Within PBEsol+SOC, Sc2PdAg [Fm-3m] is found to have a density of states N(E) averaged over approximately E_F ± 0.2 eV of 0.807 states/eV per atom.